[rev-vdW-DF2] α-cristobalite SiO2(101) with 4.9 single silanols per nm², band of the Si-O stretch of OH bonded to Si (mixed with the symmetric N-C stretch of CH3 bonded to N; the higher in wavenumber of 2 such; one mode per cell) at the reacting site before the step O-Mo(NMe2)3* → O-MoH(NMe2)2* + MeN=CH2 (earlier: Mo(NMe2)4 binds at O-H and loses NMe2 as HNMe2), 1.6 nm² cell (remark: such values missed their lab check in r2SCAN+rVV10): harmonic wavenumber = 931 cm-1